Simulation summary

quartz-type germania, F(O)-Hf(Ge) complex, defect charge 0, electron spin 1/2, point symmetry ~C1; DD-PBE0 on HSE06 geometries (remark: this charge is never the stable one); summed spin population Σρ(F): 0.11 electrons; summed spin population Σρ(Ge): 0.49 electrons; summed spin population Σρ(Hf): 0.05 electrons; summed spin population Σρ(O): 0.35 electrons
baddeleyite (zirconium dioxide), F(O)-Ti(Zr) complex, 0 charge state, spin-1/2, at the O site with 3 Zr neighbors at an average distance of 2.09 Å, near-C1 symmetry; r2SCAN on HSE06 geometries; summed spin population Σρ(F): 0.01 electrons; summed spin population Σρ(O): 0.07 electrons; summed spin population Σρ(Ti): 0.87 electrons; summed spin population Σρ(Zr): 0.04 electrons
monoclinic hafnia, S(O)-F(i) complex, 0 charge state, spin-1/2, at the O site with 3 Hf neighbors at an average distance of 2.08 Å, near-C1 symmetry; r2SCAN on HSE06 geometries (remark: this charge is never the stable one); summed spin population Σρ(F): 0.02 electrons; summed spin population Σρ(Hf): 0.04 electrons; summed spin population Σρ(O): 0.45 electrons; summed spin population Σρ(S): 0.50 electrons
cubic yttria, F(O)-H(i) complex, defect charge -1, electron spin 1/2, point symmetry ~C1; PBEsol on HSE06 geometries; summed spin population Σρ(F): 0.01 electrons; summed spin population Σρ(H): 0.00 electrons; summed spin population Σρ(O): 0.38 electrons; summed spin population Σρ(Y): 0.61 electrons
diamond cubic silicon (space group Fd-3m), S(Si)-F(i) complex, q = 0, S = 1/2, approximate Cs symmetry; HSE06 (remark: probably depends on the cell's size; sensitive to the k-mesh); summed spin population Σρ(F): 0.02 electrons; summed spin population Σρ(S): 0.03 electrons; summed spin population Σρ(Si): 0.95 electrons
ordered Hf0.5Zr0.5O2 (space group Pc), F(O)-Si(Hf) complex, polar orthorhombic, layer-by-layer Hf/Zr ordering on (001), defect charge 0, total spin 1/2, O site (nearest neighbors: 2 Hf + 1 Zr, avg. 2.11 Å), defect point group ≈ C1; HSE06 (remark: this charge is never the stable one); summed spin population Σρ(F): 0.04 electrons; summed spin population Σρ(Hf): 0.02 electrons; summed spin population Σρ(O): 0.31 electrons; summed spin population Σρ(Si): 0.60 electrons; summed spin population Σρ(Zr): 0.03 electrons